Relaxed structures from a DFT study of these cases:
- an N vacancy with added H and F near the interface of Si3N4 on Si(001)
- an N vacancy near the interface of Si3N4 on Si(001)

They can include metastable forms and reference structures, such as a clean host or a free molecule. Learned potentials proposed many of the starting structures, and made any amorphous part.

A periodic cell (FH19N71Si163, net moment 1 μB), relaxed in r2SCAN:
254
Lattice="11.5491 0 0 0 11.5491 0 0.5542 0.4135 28.1478" pbc="T T T"
N 6.855 3.529 0.031
N 11.396 5.025 0.097
Si 6.563 8.95 0.056
N 6.558 10.638 0.131
H 0.101 5.99 0.272
N 4.034 3.928 0.474
N 4.16 0.225 0.583
Si 9.714 0.452 0.807
Si 9.921 4.557 0.991
Si 9.714 8.459 0.988
Si 2.476 3.457 1.154
Si 5.638 3.796 1.221
Si 2.553 11.517 1.249
Si 2.82 7.725 1.329
Si 5.65 11.415 1.421
Si 5.213 7.833 1.555
Si 9.972 2.367 2.221
Si 2.129 5.665 2.346
Si 9.771 6.388 2.387
Si 5.888 5.807 2.513
Si 9.632 10.203 2.492
Si 5.999 1.918 2.581
Si 2.171 9.634 2.582
Si 2.273 1.803 2.711
Si 5.723 9.678 2.936
Si 8.044 2.163 3.725
Si 0.193 6.059 3.703
Si 0.209 2.15 3.787
Si 7.876 6.049 3.777
Si 0.107 9.885 3.768
Si 3.971 5.773 3.891
Si 7.83 9.849 3.96
Si 4.153 1.932 4.057
Si 3.847 9.735 4.226
Si 0.199 4.11 5.106
Si 7.941 4.078 5.117
Si 0.181 7.929 5.143
Si 0.179 0.228 5.189
Si 7.905 0.274 5.225
Si 7.864 7.887 5.245
Si 4.059 3.928 5.301
Si 3.962 7.701 5.322
Si 4.016 0.125 5.493
Si 9.848 4.058 6.506
Si 9.827 0.186 6.591
Si 2.077 4.034 6.563
Si 6.033 4.033 6.557
Si 5.944 7.843 6.601
Si 2.035 7.851 6.616
Si 9.825 7.863 6.551
Si 2.026 0.209 6.686
Si 6.025 0.193 6.679
Si 9.836 2.154 7.908
Si 9.841 5.945 7.921
Si 9.831 9.781 7.938
Si 2.058 2.157 7.985
Si 5.995 2.151 7.976
Si 2.076 5.934 7.958
Si 5.988 5.932 7.953
Si 2.086 9.777 7.971
Si 5.991 9.767 7.967
Si 4.029 2.159 9.292
Si 7.934 2.152 9.302
Si 11.706 2.157 9.346
Si 0.183 5.936 9.331
Si 7.919 5.939 9.287
Si 4.033 5.961 9.282
Si 0.187 9.76 9.345
Si 4.041 9.788 9.298
Si 7.913 9.761 9.318
Si 4.043 0.194 10.596
Si 7.922 0.197 10.599
Si 11.739 0.186 10.628
Si 4.028 4.074 10.677
Si 7.91 4.062 10.699
Si 11.739 4.067 10.738
Si 7.921 7.826 10.677
Si 11.753 7.829 10.728
Si 4.047 7.86 10.683
Si 5.982 0.228 11.919
Si 2.13 0.217 11.958
Si 5.952 4.077 12.031
Si 5.992 7.834 12.028
Si 9.825 11.688 11.973
Si 2.139 4.092 12.088
Si 9.819 4.073 12.084
Si 9.815 7.806 12.073
Si 2.145 7.853 12.097
Si 6.064 9.845 13.227
Si 5.911 2.126 13.325
Si 9.839 2.072 13.285
Si 9.828 9.764 13.345
Si 2.111 9.867 13.325
Si 2.175 2.119 13.353
Si 5.953 5.946 13.488
Si 9.811 5.945 13.547
Si 2.171 5.958 13.57
Si 7.885 2.015 14.548
Si 4.136 9.987 14.489
Si 11.77 2.059 14.615
Si 7.91 9.752 14.688
Si 11.737 9.811 14.711
Si 4.044 2.221 14.803
Si 7.842 5.861 14.903
Si 11.759 5.973 14.917
Si 4.117 6.005 15.008
Si 4.158 8.238 15.957
Si 7.926 11.727 15.969
Si 11.68 11.75 16.032
Si 4.138 11.764 16.017
Si 7.896 3.754 16.073
Si 11.717 3.887 16.061
Si 7.795 7.872 16.149
Si 11.852 7.984 16.214
Si 4.098 4.004 16.448
H 9.636 9.788 17.168
Si 2.157 11.512 17.162
Si 9.821 3.177 17.287
Si 9.768 8.295 17.306
Si 9.745 0.701 17.369
Si 2.366 8.592 17.386
Si 6.075 11.695 17.385
Si 1.96 3.74 17.549
Si 5.925 8.529 17.47
Si 6.189 3.251 17.637
H 2.18 2.297 17.907
N 6.091 10.131 18.188
N 2.097 10.134 18.255
N 6.268 1.566 18.45
N 2.765 7.358 18.548
N 5.653 7.366 18.739
H 6.396 6.679 18.837
F 0.522 1.018 18.873
N 9.788 4.005 18.88
H 11.585 7.2 18.933
H 6.825 10.081 18.909
N 6.649 4.332 18.97
N 1.316 4.562 19.007
Si 4.185 6.815 19.417
N 4.011 5.084 19.468
N 11.076 9.919 19.524
Si 1.36 7.315 19.569
Si 9.805 8.681 19.615
Si 9.811 11.135 19.561
Si 8.223 4.056 19.699
Si 11.312 4.197 19.762
Si 1.216 10.146 19.789
N 8.635 9.968 20.078
Si 6.396 1.679 20.22
Si 5.362 4.281 20.205
Si 2.464 4.913 20.307
Si 11.908 1.162 20.477
N 1.656 8.736 20.542
N 7.799 2.618 20.654
N 5.081 2.685 20.71
N 11.916 2.823 20.671
N 10.319 0.627 20.805
N 1.749 6.35 20.876
H 3.978 10.266 20.889
N 1.494 11.484 20.941
N 9.293 7.729 20.999
H 9.695 1.376 21.101
N 8.387 5.045 21.11
H 6.08 8.628 21.084
N 4.167 7.165 21.198
N 10.959 5.055 21.269
N 5.977 0.539 21.505
Si 2.595 7.749 21.549
H 6.506 5.775 21.617
Si 8.312 9.161 21.608
N 5.777 5.076 21.687
Si 9.603 6.135 21.697
N 3.075 4.356 21.836
N 6.587 9.176 21.778
N 3.969 10.383 21.904
Si 8.248 3.605 22.036
Si 11.218 3.513 22.074
Si 4.87 1.772 22.166
Si 4.281 5.693 22.229
Si 5.687 10.553 22.308
Si 2.637 11.445 22.298
N 3.158 1.551 22.393
N 9.748 2.83 22.44
H 11.589 8.756 22.487
H 11.01 11.472 22.832
Si 2.496 3.086 22.857
N 11.308 7.968 23.059
N 2.415 8.087 23.138
N 0.803 3.019 23.222
N 8.954 9.523 23.229
N 9.296 6.401 23.434
N 5.432 2.02 23.821
N 7.941 3.809 23.753
Si 9.818 8.076 23.84
N 10.89 11.489 23.845
N 8.214 0.939 23.865
Si 9.07 2.424 23.947
N 4.214 5.936 23.93
Si 1.105 7.423 23.941
N 2.109 10.824 23.874
N 6.044 10.812 24.015
N 1.353 5.778 24.096
Si 9.219 11.068 24.185
H 4.443 7.913 24.259
N 3.07 3.516 24.392
Si 2.67 9.229 24.366
Si 6.579 0.871 24.453
H 0.592 5.272 24.54
Si 8.383 5.328 24.502
N 4.306 8.805 24.725
Si 2.819 5.193 24.756
Si 0.791 11.521 24.812
Si 11.968 2.729 24.854
N 7.037 6.306 24.901
Si 5.493 5.632 25.032
N 10.26 2.502 25.1
Si 4.461 2.785 25.078
Si 5.56 9.76 25.307
N 1.4 8.408 25.353
N 1.278 1.476 25.553
N 10.094 8.389 25.566
N 5.233 4.129 25.8
N 11.942 4.077 25.908
N 8.798 10.828 25.861
N 9.115 4.889 26.03
N 6.574 1.006 26.196
N 11.887 10.694 26.181
N 3.919 1.721 26.323
Si 10.303 3.723 26.27
N 6.98 8.835 26.298
Si 11.661 9.017 26.288
Si 8.818 9.218 26.366
N 2.808 5.331 26.496
Si 6.761 7.073 26.462
N 4.749 10.573 26.538
N 5.188 6.508 26.584
Si 5.035 0.63 27.011
Si 2.301 1.709 26.953
H 4.047 10.03 27.022
Si 8.002 11.933 27.037
Si 4.436 5.053 27.081
Si 1.411 4.568 27.167
H 10.264 3.261 27.655
Si 8.581 5.085 27.698
N 7.785 6.582 27.706
N 9.042 1.322 27.901
N 2.052 3.175 27.947
Si 12.002 11.059 27.854
H 2.996 8.327 28.046
N 2.039 11.875 28.01
H 7.748 2.975 28.122
H 8.379 7.313 28.089
N 8.844 8.998 28.076
N 11.609 9.225 28.056

A periodic cell (FH19N71Si163, net moment 1 μB), relaxed in r2SCAN:
254
Lattice="11.5491 0 0 0 11.5491 0 0.5542 0.4135 28.1478" pbc="T T T"
N 6.845 3.523 0.022
Si 6.556 8.944 0.049
N 11.386 5.015 0.08
N 6.552 10.632 0.126
H 0.086 5.983 0.248
N 4.024 3.922 0.464
N 4.152 0.221 0.576
Si 9.706 0.448 0.798
Si 9.914 4.546 0.979
Si 9.708 8.455 0.98
Si 2.465 3.451 1.142
Si 5.628 3.79 1.212
Si 2.544 11.513 1.238
Si 2.811 7.719 1.322
Si 5.641 11.41 1.413
Si 5.205 7.827 1.547
Si 9.963 2.36 2.215
Si 2.12 5.659 2.338
Si 9.764 6.379 2.376
Si 5.879 5.801 2.505
Si 9.624 10.198 2.485
Si 5.989 1.912 2.574
Si 2.162 9.63 2.573
Si 2.263 1.799 2.702
Si 5.713 9.672 2.929
Si 8.034 2.158 3.719
Si 0.184 6.053 3.697
Si 0.2 2.144 3.782
Si 7.869 6.043 3.769
Si 0.098 9.879 3.762
Si 3.962 5.767 3.884
Si 4.143 1.926 4.049
Si 7.821 9.843 3.953
Si 3.837 9.729 4.219
Si 0.19 4.104 5.101
Si 7.932 4.073 5.112
Si 0.172 7.922 5.137
Si 0.17 0.221 5.185
Si 7.895 0.268 5.219
Si 7.854 7.88 5.238
Si 4.048 3.922 5.296
Si 3.952 7.695 5.317
Si 4.006 0.119 5.487
Si 9.838 4.053 6.503
Si 9.815 7.857 6.546
Si 9.817 0.18 6.586
Si 2.068 4.028 6.559
Si 6.023 4.027 6.553
Si 2.026 7.844 6.612
Si 5.935 7.836 6.597
Si 2.016 0.202 6.682
Si 6.015 0.186 6.675
Si 9.825 2.148 7.903
Si 9.829 5.94 7.919
Si 9.82 9.775 7.934
Si 5.985 2.144 7.972
Si 2.048 2.15 7.982
Si 2.066 5.928 7.957
Si 5.977 5.926 7.951
Si 2.076 9.769 7.968
Si 5.982 9.76 7.966
Si 7.924 2.145 9.299
Si 11.696 2.15 9.342
Si 4.019 2.152 9.289
Si 7.907 5.933 9.287
Si 11.722 5.931 9.329
Si 4.023 5.956 9.284
Si 4.03 9.781 9.296
Si 7.905 9.753 9.319
Si 11.725 9.753 9.342
Si 4.032 0.187 10.595
Si 7.912 0.191 10.599
Si 11.728 0.18 10.625
Si 4.018 4.066 10.675
Si 7.901 4.054 10.697
Si 11.728 4.06 10.735
Si 7.912 7.818 10.681
Si 11.741 7.824 10.727
Si 4.036 7.856 10.686
Si 5.971 0.222 11.918
Si 2.117 0.21 11.956
Si 5.943 4.069 12.03
Si 5.982 7.835 12.033
Si 9.816 11.678 11.973
Si 2.127 4.084 12.085
Si 9.81 4.062 12.084
Si 9.808 7.791 12.079
Si 2.13 7.853 12.1
Si 6.049 9.847 13.238
Si 5.901 2.118 13.326
Si 9.831 2.062 13.288
Si 9.813 9.753 13.344
Si 2.092 9.866 13.334
Si 2.164 2.112 13.351
Si 5.949 5.941 13.483
Si 9.809 5.926 13.556
Si 2.16 5.951 13.565
Si 7.876 2.004 14.549
Si 4.117 9.996 14.499
Si 11.763 2.042 14.621
Si 7.9 9.751 14.694
Si 11.716 9.8 14.719
Si 4.031 2.221 14.802
Si 7.834 5.857 14.903
Si 11.763 5.944 14.933
Si 4.108 6.01 14.993
Si 4.146 8.235 15.954
Si 7.919 11.723 15.982
Si 11.633 11.74 16.044
Si 4.106 11.775 16.032
Si 7.884 3.746 16.066
Si 11.726 3.846 16.095
Si 7.784 7.868 16.149
Si 11.838 7.965 16.213
Si 4.101 4.016 16.432
Si 2.103 11.448 17.121
H 9.636 9.781 17.16
Si 9.804 3.178 17.291
Si 9.757 8.288 17.306
Si 9.732 0.71 17.406
Si 2.349 8.57 17.377
Si 6.056 11.694 17.387
Si 5.912 8.524 17.467
Si 6.179 3.249 17.634
Si 1.987 3.807 17.599
N 2.082 10.109 18.245
N 6.074 10.127 18.187
F 2.377 2.391 18.308
N 6.257 1.566 18.445
N 2.748 7.351 18.551
N 5.638 7.357 18.73
H 6.379 6.667 18.823
H 0.464 0.896 18.869
N 9.758 4.04 18.86
H 6.808 10.078 18.908
N 6.627 4.337 18.963
N 1.284 4.638 18.99
H 11.567 7.22 18.952
Si 4.171 6.811 19.413
N 3.985 5.08 19.462
N 11.073 9.909 19.52
Si 1.347 7.321 19.581
Si 9.8 8.675 19.613
Si 9.816 11.131 19.583
Si 8.202 4.069 19.69
Si 11.287 4.22 19.735
Si 1.215 10.149 19.783
N 8.632 9.964 20.081
Si 6.391 1.678 20.215
Si 5.339 4.275 20.2
Si 11.917 1.142 20.337
Si 2.44 4.929 20.316
N 1.657 8.744 20.543
N 7.791 2.622 20.636
N 11.888 2.816 20.586
N 5.076 2.68 20.708
N 10.341 0.612 20.818
N 1.736 6.363 20.894
H 3.98 10.265 20.879
N 1.518 11.493 20.898
N 9.289 7.722 20.995
H 9.732 1.368 21.125
N 8.376 5.046 21.107
H 6.071 8.616 21.086
N 4.161 7.163 21.191
N 10.95 5.042 21.256
N 5.978 0.534 21.499
Si 2.595 7.76 21.55
H 6.497 5.768 21.604
Si 8.306 9.152 21.606
N 5.763 5.073 21.677
Si 9.599 6.128 21.694
N 3.064 4.354 21.829
N 6.582 9.168 21.775
N 3.967 10.378 21.895
Si 11.213 3.476 22.024
Si 8.246 3.598 22.022
Si 4.868 1.764 22.16
Si 4.273 5.693 22.223
Si 5.683 10.548 22.302
Si 2.63 11.444 22.276
N 3.159 1.545 22.385
N 9.741 2.814 22.419
H 11.583 8.763 22.49
Si 2.492 3.076 22.842
H 10.992 11.504 22.816
N 11.305 7.968 23.054
N 2.416 8.087 23.139
N 0.797 3 23.182
N 8.946 9.514 23.227
N 9.295 6.394 23.43
N 7.942 3.802 23.739
N 5.428 2.016 23.815
Si 9.814 8.07 23.835
N 10.881 11.487 23.832
N 8.208 0.932 23.858
Si 9.068 2.415 23.93
N 4.208 5.931 23.924
Si 1.102 7.422 23.934
N 2.099 10.822 23.857
N 6.039 10.808 24.01
N 1.35 5.777 24.081
Si 9.214 11.061 24.178
H 4.434 7.911 24.258
Si 6.574 0.867 24.447
N 3.058 3.51 24.38
Si 2.665 9.232 24.361
H 0.582 5.267 24.509
Si 8.38 5.319 24.493
Si 2.811 5.188 24.745
N 4.299 8.803 24.724
Si 11.966 2.725 24.823
Si 0.782 11.518 24.795
N 7.033 6.296 24.893
Si 5.488 5.625 25.024
N 10.26 2.498 25.079
Si 4.451 2.779 25.067
N 1.396 8.406 25.348
Si 5.556 9.756 25.301
N 1.272 1.473 25.534
N 10.089 8.383 25.561
N 5.224 4.122 25.79
N 11.941 4.072 25.882
N 8.793 10.822 25.855
N 9.11 4.876 26.021
N 6.568 1.001 26.19
N 11.878 10.693 26.168
N 3.911 1.715 26.313
Si 10.305 3.715 26.253
N 6.975 8.828 26.291
Si 11.655 9.015 26.279
Si 8.812 9.212 26.359
N 2.801 5.326 26.485
Si 6.757 7.065 26.453
N 4.746 10.569 26.533
N 5.184 6.501 26.576
Si 2.291 1.704 26.938
Si 5.028 0.627 27.003
H 4.041 10.026 27.013
Si 7.995 11.928 27.031
Si 1.403 4.561 27.149
Si 4.428 5.047 27.071
H 10.278 3.254 27.639
Si 8.574 5.074 27.688
N 7.782 6.574 27.697
Si 11.993 11.057 27.841
N 9.034 1.32 27.894
N 2.042 3.17 27.934
H 2.987 8.32 28.038
N 11.601 9.225 28.046
N 2.031 11.872 27.998
H 7.737 2.968 28.113
H 8.377 7.304 28.079
N 8.837 8.992 28.07

A periodic cell (FH19N71Si163, net moment 1 μB), relaxed in r2SCAN:
254
Lattice="11.5491 0 0 0 11.5491 0 0.5542 0.4135 28.1478" pbc="T T T"
N 6.846 3.527 0.023
N 11.384 5.026 0.087
Si 6.555 8.949 0.053
N 6.544 10.637 0.113
H 0.105 5.981 0.288
N 4.03 3.929 0.466
N 4.153 0.218 0.572
Si 9.702 0.444 0.806
Si 9.913 4.551 0.988
Si 9.703 8.451 0.983
Si 2.472 3.46 1.153
Si 5.633 3.796 1.219
Si 2.548 11.517 1.247
Si 2.813 7.728 1.324
Si 5.643 11.415 1.413
Si 5.207 7.83 1.55
Si 9.963 2.362 2.217
Si 2.123 5.668 2.342
Si 9.76 6.383 2.382
Si 5.884 5.806 2.51
Si 9.622 10.197 2.486
Si 5.991 1.917 2.578
Si 2.164 9.636 2.579
Si 2.267 1.804 2.706
Si 5.718 9.678 2.928
Si 8.035 2.163 3.723
Si 0.184 6.059 3.698
Si 0.202 2.149 3.783
Si 7.869 6.048 3.777
Si 0.099 9.886 3.763
Si 3.965 5.775 3.887
Si 7.822 9.849 3.958
Si 4.146 1.933 4.054
Si 3.843 9.736 4.22
Si 0.192 4.11 5.102
Si 7.935 4.078 5.116
Si 0.173 7.93 5.137
Si 0.171 0.228 5.188
Si 7.898 0.274 5.224
Si 7.857 7.887 5.243
Si 4.053 3.93 5.299
Si 3.955 7.703 5.318
Si 4.011 0.126 5.49
Si 9.842 4.06 6.505
Si 9.819 7.864 6.547
Si 9.82 0.187 6.59
Si 2.071 4.035 6.559
Si 6.028 4.036 6.557
Si 5.937 7.844 6.599
Si 2.027 7.852 6.611
Si 2.019 0.208 6.682
Si 6.018 0.195 6.679
Si 9.83 2.157 7.907
Si 9.834 5.948 7.919
Si 9.825 9.78 7.936
Si 2.053 2.158 7.981
Si 5.99 2.154 7.976
Si 2.068 5.936 7.954
Si 5.982 5.936 7.953
Si 2.079 9.776 7.968
Si 5.984 9.767 7.966
Si 4.023 2.162 9.29
Si 7.93 2.161 9.304
Si 11.702 2.159 9.344
Si 7.914 5.95 9.289
Si 11.726 5.938 9.33
Si 4.025 5.963 9.28
Si 4.032 9.786 9.296
Si 7.907 9.758 9.318
Si 11.73 9.757 9.344
Si 4.036 0.195 10.591
Si 7.917 0.198 10.59
Si 11.735 0.186 10.623
Si 4.018 4.077 10.675
Si 7.905 4.076 10.701
Si 11.735 4.07 10.737
Si 7.917 7.832 10.689
Si 11.748 7.828 10.731
Si 4.038 7.858 10.683
Si 5.978 0.229 11.909
Si 2.124 0.218 11.954
Si 5.943 4.09 12.027
Si 5.979 7.831 12.031
Si 9.819 11.692 11.964
Si 2.132 4.091 12.091
Si 9.816 4.088 12.084
Si 2.139 7.845 12.102
Si 9.817 7.808 12.084
Si 6.051 9.847 13.22
Si 5.904 2.131 13.306
Si 9.829 2.08 13.27
Si 9.836 9.777 13.348
Si 2.108 9.864 13.316
Si 2.163 2.117 13.353
Si 5.927 5.945 13.505
Si 9.826 5.949 13.568
Si 2.169 5.952 13.585
Si 7.875 2.023 14.529
Si 4.127 9.989 14.488
Si 11.747 2.065 14.604
Si 7.902 9.751 14.67
Si 11.748 9.83 14.716
Si 4.049 2.205 14.782
Si 7.836 5.859 14.893
Si 11.776 5.962 14.96
Si 4.094 5.975 15.053
Si 7.898 11.727 15.938
Si 4.142 8.241 15.957
Si 4.101 11.766 16.015
Si 11.715 11.77 16.039
Si 7.891 3.757 16.063
Si 11.781 3.854 16.099
Si 7.786 7.872 16.131
Si 0.322 8.013 16.22
Si 4.043 3.926 16.476
Si 9.83 3.155 17.244
H 9.61 9.781 17.192
Si 9.725 0.686 17.315
Si 9.767 8.284 17.278
Si 2.163 11.785 17.29
Si 2.373 8.712 17.396
Si 6.05 11.696 17.361
Si 5.922 8.539 17.453
Si 6.171 3.242 17.611
Si 1.968 3.315 17.592
N 6.073 10.138 18.175
N 2.088 10.258 18.284
N 6.26 1.559 18.44
N 2.786 7.431 18.536
H 6.4 6.686 18.815
N 5.674 7.395 18.752
N 9.782 3.96 18.876
H 11.599 7.149 18.861
H 6.814 10.084 18.888
F 0.382 0.927 18.953
N 6.648 4.326 18.955
N 1.338 4.37 19.052
N 4.025 5.119 19.442
Si 4.194 6.853 19.401
Si 1.361 7.34 19.51
N 11.024 9.924 19.53
Si 9.706 11.097 19.485
Si 9.78 8.648 19.588
Si 8.208 4.037 19.683
Si 11.276 4.214 19.718
Si 1.173 10.149 19.773
N 8.57 9.903 20.023
Si 6.37 1.677 20.196
Si 5.362 4.297 20.182
Si 2.488 4.935 20.256
N 1.6 8.735 20.526
Si 11.72 0.991 20.552
H 1.338 2.823 20.574
N 7.784 2.606 20.651
N 5.07 2.703 20.699
N 11.882 2.704 20.697
N 10.117 0.578 20.802
N 1.731 6.348 20.807
H 3.942 10.303 20.867
H 9.482 1.335 21.049
N 9.282 7.71 20.99
H 6.07 8.668 21.022
N 1.39 11.444 21.018
N 8.394 5.029 21.094
N 10.967 5.022 21.248
N 4.141 7.179 21.189
N 5.95 0.54 21.486
Si 2.558 7.747 21.52
H 6.488 5.805 21.598
Si 8.284 9.145 21.583
N 5.77 5.094 21.67
Si 9.588 6.13 21.691
N 3.056 4.367 21.813
N 6.558 9.174 21.762
N 3.934 10.4 21.886
Si 8.233 3.597 22.023
Si 4.855 1.777 22.147
Si 11.2 3.539 22.119
Si 4.273 5.712 22.213
Si 5.661 10.554 22.291
Si 2.607 11.448 22.315
N 3.129 1.565 22.363
N 9.749 2.822 22.416
H 11.571 8.713 22.436
H 11.043 11.325 22.846
Si 2.512 3.107 22.869
N 11.291 7.949 23.041
N 2.389 8.086 23.114
N 0.812 3.042 23.218
N 8.94 9.513 23.202
N 9.29 6.383 23.424
N 7.943 3.795 23.738
N 8.205 0.932 23.845
N 5.414 2.016 23.806
Si 9.804 8.071 23.825
N 10.885 11.466 23.84
Si 9.067 2.41 23.932
N 4.207 5.938 23.918
Si 1.088 7.421 23.93
N 2.104 10.825 23.887
N 6.029 10.809 23.996
N 1.344 5.777 24.093
H 4.437 7.911 24.23
Si 9.204 11.055 24.166
Si 6.566 0.866 24.437
N 3.071 3.525 24.397
Si 2.658 9.22 24.352
Si 8.374 5.315 24.497
H 0.594 5.28 24.573
N 4.295 8.8 24.699
Si 2.815 5.206 24.757
Si 0.782 11.516 24.822
Si 11.972 2.732 24.852
N 7.033 6.299 24.886
Si 5.487 5.633 25.022
N 10.264 2.5 25.075
Si 4.462 2.784 25.079
N 1.385 8.407 25.337
Si 5.549 9.754 25.291
N 1.276 1.475 25.544
N 10.083 8.388 25.548
N 5.232 4.13 25.792
N 8.782 10.822 25.84
N 11.935 4.076 25.904
N 9.104 4.871 26.018
N 6.565 1.003 26.178
N 11.877 10.692 26.187
N 3.914 1.718 26.315
Si 10.295 3.71 26.263
N 6.97 8.831 26.279
Si 11.65 9.014 26.285
Si 6.757 7.071 26.45
Si 8.804 9.214 26.354
N 2.803 5.336 26.492
N 4.734 10.569 26.517
N 5.183 6.51 26.569
Si 5.029 0.621 27.003
Si 2.297 1.706 26.953
H 4.048 10.019 27.018
Si 7.993 11.929 27.023
Si 4.433 5.055 27.077
Si 1.406 4.569 27.167
H 10.257 3.239 27.642
Si 8.575 5.077 27.692
N 7.787 6.578 27.686
N 9.042 1.311 27.88
N 2.05 3.175 27.938
Si 11.995 11.053 27.862
H 2.992 8.331 28.04
N 2.033 11.874 28.005
H 7.737 2.972 28.116
H 8.371 7.309 28.082
N 8.835 8.998 28.062
N 11.6 9.213 28.05
